DFT results

short-circuited W(110)/Pca2_1-Hf<sub>0.5</sub>Zr<sub>0.5</sub>O<sub>2</sub>(001)/W(110) heterostructure, 8 cation planes thick, ordered alloy, bcc W strained to fit the film, abrupt single-domain model, polarization counted from cubic fluorite, with Hf in place of all the outermost cations at its top interface, polarized away from the top interface, at the interface that the polarization points toward
functional: r²SCAN+rVV10
remark: not checked against measurements
Hf(film)–W(electrode) contacts per unit interface area: 15.1 per nm²
length of the shortest contact between hafnium in the film and tungsten in the electrode: 2.85 Å
mean separation of film Hf and electrode W atoms in contact across the interface: 3.30 Å